Calculated properties

Within rev-vdW-DF2, the reaction Mo(N(CH3)2)3(NH)* → Mo(N(CH3)2)3* + NH* on Mo/N-terminated β-Mo2N(001) (remark: this method missed its lab check) is found to have a transition-state energy relative to the adsorbed reactant of 1.15 eV. The reaction Si-N + HF → Si-F + H-N of one molecule with one Si-N bond in amorphous Si3N4 (at one 1.74 Å bond picked as typical, with the attacked Si bonded to 4 N, and the leaving N to 3 Si at angles of 109° and 130° to the bond) was studied in PBE0-D3(BJ) on r2SCAN+rVV10 geometries (remark: a learned potential made the glass), where its calculated gamma-point energy gap of the simulation cell before exposure to the molecule equals 4.89 eV. Within r2SCAN+rVV10, cation-deficient wurtzite Zn<sub>0.67</sub>Mg<sub>0.33</sub>O with 6.25% of cation sites vacant to compensate Al on 12.5% of cation sites (stress-free, one quasi-random Zn23Mg16Al6O48 cell) (remark: not checked against measurements) is found to have a lattice parameter a of 3.223 Å and a c-axis lattice parameter of 5.082 Å. The reaction O-ZnEt* + H2O → O-Zn(OH)* + C2H6 (co-reactant's ligand exchange; following O-H* + ZnEt2 → O-ZnEt* + C2H6; the grafted Zn is bonded to two O of the surface) on amorphous InGaZnO<sub>4</sub> surface bearing 6.9 OH groups per nm² (1.16 nm² cell) was studied in r2SCAN+rVV10 (remark: not checked against measurements; one patch of a glass that a learned potential made), where its adsorption energy before reaction, E(adsorbed) − E(separated) equals -1.03 eV, its reaction energy with both reactants and products at infinite separation equals -0.37 eV, its energy of the separated products relative to the separated reactants, at the best site found equals -0.99 eV, its product-complex energy relative to the separated reactants (products adsorbed, not yet desorbed) equals -0.82 eV and its energy cost of desorbing the gaseous product from the surface equals 0.44 eV. Within optB88-vdW//r2SCAN+rVV10, the reaction O-H* + Si(nPr)(OMe)3 → O-Si(nPr)(OMe)2* + MeOH (Si(nPr)(OMe)3 = trimethoxy(propyl)silane) on TiN(111) with a full monolayer of O at the next-layer N lattice sites and 1/3 ML H bonded to O (0.93 nm² cell) (remark: r2SCAN+rVV10 missed its lab check on barriers) is found to have an E<sub>TS</sub> − E(separated reactants) of -0.42 eV. conversion of the ring species cyclo[CH(CH<sub>2</sub>CH<sub>3</sub>)CH<sub>2</sub>CH<sub>2</sub>CH<sub>2</sub>CH<sub>2</sub>]* to cyclo[C(CH<sub>2</sub>CH<sub>3</sub>)CH<sub>2</sub>CH<sub>2</sub>CH<sub>2</sub>CH<sub>2</sub>]* with release of H* onto Ir(211) was studied in harmonic transition-state theory on r2SCAN+rVV10//rev-vdW-DF2 (remark: the same calculation in rev-vdW-DF2 missed its lab check on barriers), where its log10 of the forward rate constant in s⁻¹ at 200 °C equals 9.6, its log10 of the forward rate constant in s⁻¹ at 300 °C equals 10.1, its log10 of the forward rate constant in s⁻¹ at 400 °C equals 10.5, its 300 °C reverse rate constant per site at unit coverages, log10(k/s⁻¹) equals 3.0 and its log10 of the reactive sticking probability at 300 °C equals 0.0. Within harmonic transition-state theory on RPBE//rev-vdW-DF2, the elementary step cyclo[CCHCH(O)CHCH]* + O* -> cyclo[CCCH(O)CHCH]* + OH* on the Mo(321) surface is found to have a log10 k<sub>fwd</sub> (s⁻¹ per site, unit coverages) at 200 °C of -0.8, a log10 k<sub>fwd</sub> (s⁻¹ per site, unit coverages) at 300 °C of 1.7, a log10 k<sub>fwd</sub> (s⁻¹ per site, unit coverages) at 400 °C of 3.5 and a 300 °C reverse rate constant per site at unit coverages, log10(k/s⁻¹) of -1.6. Within DD-PBE0 on HSE06 geometries, interstitial H in MgO (Fm-3m) (charge 0, spin 1/2, about Td symmetry, nucleus: Mg with 6 O at 2.06 to 2.11 Å, 3.51 Å from the atom with the most spin, mean of 12 alike) (remark: this charge is never the stable one; the isotropic part lacks core polarization) is found to have an isotropic hyperfine constant a(²⁵Mg) of -0.48 MHz and a ²⁵Mg axial hyperfine parameter b (A∥ = a + 2b) of -0.15 MHz. A F interstitial (F<sub>i</sub>) in Ru<sub>2</sub>Al<sub>3</sub> (I4/mmm, tetragonal) (under 1 bar each of HF and H2, if no compound forms) was studied in r2SCAN (remark: not checked against measurements), where its log10 of the equilibrium concentration of dissolved F in atoms per host atom at 100 °C equals -37.4, its log10 of the equilibrium concentration of dissolved F in atoms per host atom at 400 °C equals -22.5 and its log10 of the equilibrium concentration of dissolved F in atoms per host atom at 800 °C equals -15.5. rupture of the Si–O bond of SiF<sub>3</sub>-OSi(OH)<sub>3</sub> (a molecular model of SiO<sub>2</sub>) by H<sub>2</sub>PO<sub>4</sub>⁻-assisted water attack in aqueous medium (3 further explicit waters, etchant at 1 mol/L, associative path) was studied in PBE0-D3(BJ)/SMD//B3LYP-D4 (remark: this method missed its lab check), where its ΔG of the reactant complex vs. separated reactants (25 °C) equals -6.6 kJ mol⁻¹, its free-energy difference at 25 °C (first intermediate, an adduct, minus separated reactants) equals -11.4 kJ mol⁻¹, its G<sub>rel</sub> of intermediate 2 (adduct, 25 °C, reference: reactants at infinite separation) equals -28.5 kJ mol⁻¹, its Gibbs free energy change for forming the third intermediate (adduct) from the isolated reactants at 25 °C equals 16.4 kJ mol⁻¹, its free energy of the Si–O bond-breaking transition state TS4 relative to the isolated reactants at 25 °C equals 20.5 kJ mol⁻¹ and its free energy of the product complex with respect to the isolated reactants at 25 °C equals -1.4 kJ mol⁻¹. One NH3 molecule in BPSG dielectric containing three boron and two phosphorus atoms per 14 silicon atoms (represented by Si<sub>28</sub>B<sub>6</sub>P<sub>4</sub>O<sub>75</sub>) (at one cell's bottleneck, in a ring of 8 Si, 3 B, 1 P and 12 O atoms, centred 2.08 Å from the nearest atom of the undisturbed glass, closest contact H to O 1.91 Å) was studied in r2SCAN+rVV10 (remark: not checked against measurements; the glass is a bond-switching model; a lower path may be missing), where its overall permeation barrier along the optimal minimum-energy path (MEP) through the glass, referenced to the isolated gas species equals 0.54 eV and its zero-point energy (ZPE) correction to the energy barrier for permeation equals 0.15 eV. The reaction Si-O + H2O → Si-OH + H-O of one molecule with one Si-O bond in organosilicate glass (SiCOH) with one methyl group to each Si (modelled as Si22C22O33H66) (at one 1.62 Å bond picked as typical, with the attacked Si bonded to 3 O and 1 C, and the leaving O to 2 Si at an angle of 168° to the bond) was studied in r2SCAN+rVV10 (remark: the glass is a bond-switching model), where its zero-point correction ΔE<sub>ZPE</sub> for the intact molecule adjacent to the bond before reaction (vs. isolated molecule and pristine glass) equals 0.11 eV, its zero-point energy correction to the transition-state energy relative to the free gas and the empty glass equals 0.02 eV and its ZPE-corrected minus uncorrected reaction energy (both measured from the free gas and the empty glass) equals 0.11 eV. Within LC-ωPBE-D3(BJ)/SMD//B3LYP-D4, aqueous-phase silicon–oxygen bond cleavage by F⁻ in hydrogen silsesquioxane modeled as the SiH<sub>3</sub>–OSiH<sub>3</sub> cluster (3 further explicit waters, etchant at 1 mol/L, associative path) (remark: this method missed its lab check; rough, as its top isn't a saddle) is found to have a largest free energy barrier at 25 °C measured from the reactants or any preceding minimum of 75.0 kJ mol⁻¹ and a common logarithm of the transition-state theory (TST) rate per bond per second in 1 molar etchant at 25 °C of -0.3. the CH<sub>3</sub>CHC(C)O + O → CH<sub>2</sub>CHC(C)O + OH reaction with all species adsorbed on Ru(10-15) was studied in rev-vdW-DF2 (remark: not checked against measurements), where its energy of reaction with all species adsorbed separately equals 0.12 eV. A vacancy of B next to a vacancy of N in BN (F-43m) (charge +2, spin 1, about C3v symmetry, nucleus: N with 4 B at 1.56 to 1.58 Å, 2.47 Å from the atom with the most spin, mean of 3 alike) was studied in PBEsol on HSE06 geometries, where its isotropic part of the nitrogen-14 hyperfine tensor equals 2.46 MHz, its dipolar hyperfine coupling T of ¹⁴N (A∥ = A<sub>iso</sub> + 2T) equals 1.16 MHz, its ¹⁴N nuclear quadrupole coupling constant equals 0.20 MHz and its integrated spin magnetization in the atom's Voronoi volume equals 0.037 electrons. Within r2SCAN with half a core hole, an O atom (neighbours Ga at 1.82 Å (which has 4 O), In at 2.11 Å (5 O), Zn at 2.18 Å (4 O), In at 2.22 Å (6 O); 1.58 Å from the defect) at an O vacancy (charge +2; the missing O was bonded to 1 In, 2 Ga and 1 Zn; nearest metals Zn at 2.0 Å, In at 2.1 Å, Ga at 2.2 Å, Ga at 2.3 Å and In at 3.7 Å) in amorphous In-Ga-Zn oxide (In:Ga:Zn = 3:1:2) (remark: such values missed their lab check; a learned potential made the glass; includes a lasting rearrangement of the glass) is found to have an O K-edge absorption onset shift relative to the same atom without the defect of -0.29 eV and an O K-edge XAS centroid shift vs. the same atom in the defect-free structure of -0.17 eV. Within ωB97M-V/SMD//B3LYP-D4, the aqueous cleavage of the Si-Si bond of Si(SiH3)(CH3)(OH)-SiH3 (a cluster model of silicon with carbon) by OH⁻ (3 further explicit waters, etchant at 1 mol/L, associative path) (remark: this method missed its lab check) is found to have a free energy of the product complex with respect to the isolated reactants at 25 °C of -104.8 kJ mol⁻¹. An O atom (of a hydroxyl; neighbours Ga at 1.94 Å (which has 4 O), Zn at 2.06 Å (4 O), In at 2.57 Å (6 O); H at 0.970 Å; 0.97 Å from the defect) at interstitial H (charge -1; as a hydroxyl; nearest metals Ga at 2.5 Å, Zn at 2.7 Å, In at 2.8 Å, Ga at 3.4 Å and Zn at 3.6 Å) in a-In–Ga–Zn–O with cation ratio In:Ga:Zn = 1:1:4 was studied in r2SCAN ΔSCF (remark: a learned potential made the glass; metals trap two of the electrons, and in HSE06 such forms are almost never as stable as charge +1; includes a lasting rearrangement of the glass; without the cell's charged background, about 0.2 eV higher per unit of positive charge), where its XPS chemical shift ΔE<sub>b</sub> of the O 1s level relative to its mean in the defect-free film equals 2.29 eV. The reaction O-H* + AlMe2(OiPr) → O-AlMe(OiPr)* + CH4 (first ligand exchange) on α-cristobalite SiO<sub>2</sub>(101) with 4.9 single Si-OH groups per nm² (1.63 nm² cell) was studied in transition-state theory on ωB97M-V//r2SCAN+rVV10 with a CCSD(T) cluster correction (remark: r2SCAN+rVV10 missed its lab check on barriers), where its log10 of the surface reaction rate constant in s⁻¹, starting from the adsorbed state, at 100 °C equals 5.3, its log10 of the surface reaction rate constant in s⁻¹, starting from the adsorbed state, at 200 °C equals 7.0, its log10 of the surface reaction rate constant in s⁻¹, starting from the adsorbed state, at 300 °C equals 8.2 and its log10 of the surface reaction rate constant in s⁻¹, starting from the adsorbed state, at 400 °C equals 9.0. the aqueous cleavage of the Sn-O bond of Sn(OH)3-OSn(OH)3 (a cluster model of SnO2) by water (2 further explicit waters, in pure water, hydrolysis) was studied in ωB97M-V/SMD//B3LYP-D4 (remark: this method missed its lab check; the change with temperature is unreliable; rough, as its top isn't a saddle; the metal has fewer neighbors than in many solids, so may react far more easily than its film; the metal may hold too few waters; ωB97M-V's barriers on metals are below measured ones; forms with a further bridge, which can be much lower, were left out), where its largest free energy barrier at 80 °C measured from the reactants or any preceding minimum equals 43.3 kJ mol⁻¹, its per-bond log10 TST rate (rate in s⁻¹) in water alone at T = 80 °C equals 6.5, its largest free energy barrier at 160 °C measured from the reactants or any preceding minimum equals 44.6 kJ mol⁻¹ and its per-bond log10 TST rate (rate in s⁻¹) in water alone at T = 160 °C equals 7.6. Within RPBE//rev-vdW-DF2, adsorbed atomic aluminum on Al/Sc-terminated Al<sub>3</sub>Sc(111) (1.16 nm² cell) (remark: not checked against measurements; lies above a mixture of thinner and denser layers in rev-vdW-DF2) is found to have a mean formation energy per adsorbate at 3.4 per nm², against Al(s) of 0.20 eV, a mean formation energy per adsorbate at 5.2 per nm², against Al(s) of 0.13 eV, a mean formation energy per adsorbate at 6.9 per nm², against Al(s) of 0.08 eV, a mean formation energy per adsorbate at 8.6 per nm², against Al(s) of 0.01 eV, a mean formation energy per adsorbate at 10.3 per nm², against Al(s) of 0.01 eV and a mean formation energy per adsorbate at 12.1 per nm², against Al(s) of -0.01 eV. Mg at the Σ9 (221)[1-10] symmetric tilt grain boundary in fcc Cu (1.3 solute atoms per nm²) was studied in PBEsol (remark: the same calculation in r2SCAN missed its lab check), where its segregation energy at the most stable site, relative to the most stable site in bulk Cu (negative = bound) equals -0.36 eV. Within DD-PBE0 on HSE06 geometries, F on O's site next to a vacancy of In in bixbyite In2O3 (Ia-3) (charge -1, spin 1/2, on the In site with 6 O at a mean 2.19 Å, about C1 symmetry, nucleus: In with 6 O at 2.08 to 2.22 Å, 2.17 Å from the atom with the most spin) (remark: this charge is never the stable one) is found to have a quadrupolar coupling constant C<sub>Q</sub> of ¹¹⁵In of -177 MHz and an integrated spin magnetization in the atom's Voronoi volume of -0.008 electrons. P at the N position (P<sub>N</sub>) in AlN (neutral, 1e20 defects/cm³) was studied in PBEsol (partly with r2SCAN force constants) + T-matrix and Boltzmann transport (remark: the same calculation in r2SCAN missed its lab check), where its 300 K lattice thermal conductivity k<sub>⊥c</sub> equals 166 W/m·K and its c-axis lattice thermal conductivity κ<sub>L</sub> at 300 K equals 159 W/m·K. a Pca2_1 HfO<sub>2</sub> (010) slab in vacuum (2 cation layers) (polar axis c, with 2 H2O taken up on each face per 26 Å² cell) was studied in LDA on r2SCAN+rVV10 geometries (remark: not checked against measurements), where its energy with respect to the bulk monoclinic (P21/c) phase and isolated H<sub>2</sub>O at 0 K equals -316.3 meV per cation and its bulk energy difference ΔE, parent phase minus monoclinic (P21/c) phase equals 48.6 meV per cation. Tetrakis(dimethylamido)hafnium adsorbed on a full inhibitor layer of 1,3-dimethylimidazol-2-ylidene (bound by IMe → C5H7N2* + ½ H2; 3.4 per nm²), less one molecule per cell, on bare W(110) surface (1.48 nm² cell) was studied in transition-state theory on r2SCAN+rVV10 (remark: not checked against measurements; with estimated vibrations), where its Arrhenius parameter E<sub>a</sub> of molecular desorption at 250 °C equals 0.92 eV, its log10 of the prefactor of molecular desorption in s⁻¹ at 250 °C equals 19.1, its base-10 logarithm of the rate constant for desorption of the intact molecule in s⁻¹ at 150 °C equals 8.1, its base-10 logarithm of the rate constant for desorption of the intact molecule in s⁻¹ at 250 °C equals 10.2 and its base-10 logarithm of the rate constant for desorption of the intact molecule in s⁻¹ at 350 °C equals 11.6. Within ωB97M-V//PBE0-D3(BJ), the gas-phase reaction AgCl(C2H4) → AgCl + C2H4 (remark: not checked against measurements) is found to have a bond dissociation energy at 298 K (as an enthalpy) of 102.9 kJ mol⁻¹, a ΔG<sub>rxn</sub> at 298 K and 1 bar of 62 kJ mol⁻¹, a ΔG<sub>rxn</sub> at 500 K and 1 bar of 32 kJ mol⁻¹ and a ΔG<sub>rxn</sub> at 700 K and 1 bar of 4 kJ mol⁻¹. An ordered monolayer of the carboxylic acid C7H6O2 (R-COOH → RCOO* + H*, R = phenyl, H* on a surface anion) on α-Al<sub>2</sub>O<sub>3</sub> (surface orientation (0001), no adsorbates) was studied in r2SCAN+rVV10 on rev-vdW-DF2 geometries (remark: not checked against measurements; a small difference, which magnifies errors), where its ΔE<sub>rxn</sub> per additional molecule for a coverage change from 2.56 to 3.41 nm⁻² (exothermic if negative) equals -2.9 eV and its ΔE<sub>rxn</sub> per additional molecule for a coverage change from 3.41 to 5.11 nm⁻² (exothermic if negative) equals -2.4 eV. the gas-phase ligand exchange SiH2I2 + AlH3 → SiH3I + AlH2I was studied in CCSD(T)//ωB97X-D3(BJ) (remark: not checked against measurements; its basis overbinds saddles with such heavy atoms, so the barrier is probably too low), where its ΔH‡ (298 K, singlet path, vs. separated reactants) equals 1.1 kJ mol⁻¹. Within RPBE on r2SCAN geometries, the CTB on (112) in V (Im-3m, cubic) (after sliding sideways from the ideal structure, under 3% tensile strain along the plane's normal, counting the work against that constant stress) (remark: not checked against measurements) is found to have a planar fault energy of 209 mJ/m². rutile TiO2 with 2 La for Ti and 1 W for Ti in 8 formula units (lowest arrangement found, stress-free, space group P1, the ideal rutile cell's axes a ≤ b) was studied in PBEsol (remark: not checked against measurements; the rutile cell is partly reconstructed), where its lattice parameter a equals 5.014 Å, its b-axis lattice constant equals 5.064 Å, its c-axis lattice constant equals 3.240 Å, its formula unit volume V<sub>fu</sub> equals 39.64 Å3 and its largest deviation of α, β or γ from 90° equals 11.7 deg. Within optB88-vdW//rev-vdW-DF2, the reaction Si(CH3)3(N(C(CH3)(NCH(CH3)2))(CH(CH3)2))* → iPr-amd* + Si(CH3)3* on Co(0001) (iPr-amd: N,N'-diisopropylacetamidinate) (remark: not checked against measurements) is found to have an energy of reaction with all species adsorbed separately of -0.91 eV.